Q: What does r²SCAN-L give for ZrVCo (Imma) (remark: doubtful: it includes the strain energy of another functional's geometry)?
A: The mixing enthalpy with respect to I4/mcm V$_2$Co and I4/mcm Zr$_2$Co is -68.64 meV per atom.

Q: What does GGA-PBEsol give for Zr3VCo2 (Fmm2) (remark: doubtful: the cell and its end members may not have kept one structure)?
A: The mixing enthalpy with respect to I4/mcm V$_2$Co and I4/mcm Zr$_2$Co is 87.06 meV per atom.